DFT results

## 2H-MoTe$_{2}$ (P63/mmc) with 12.5% of the Mo atoms replaced by Re (1.6×10²¹ cm⁻³), bulk layered crystal, periodic array of neutral dopants, at the undoped r2SCAN+rVV10 lattice, site symmetry mm2, no spin-orbit coupling
LAK on r²SCAN+rVV10 geometries results
remark: not checked against measurements; another form is close in energy, and other methods may prefer it
Re character of the CBM: 11 %
conduction-band-edge spin splitting ΔE$_{c}$ (minority − majority): -0.002 eV